At the DFT-LDA level, the (111) surface of vacancy-ordered double perovskite Cs2TeBr6 in Fm-3m (12.6 Å film) shows a calculated smallest direct gap of 2.368 eV.